First-principles data

formula, case, functional, remark, (+2/0) charge transition level above the VBM of monolayer WS₂ [eV]
complex of one sulfur vacancy and 2 fluorine atoms near the interface of amorphous HfO₂ on single-layer WS₂, "within 1L WS₂, 1.5 Å away from interface no. 1", TASK, one site in one model; includes a wider rearrangement of the stack; involves a charge at which the stack's own anions bond to each other; the same calculation in HSE06 missed its lab check, 0.01